DFT results

According to a hydrogen-like model (on r2SCAN's band mass), Ga on Si's site in Be9Al22Si9As40 [P2] (remark: a hydrogen-like estimate) has a Ga acceptor level above the valence band maximum of 0.07 eV and a deepest defect transition level, from the nearer of the VBM and CBM of 0.07 eV.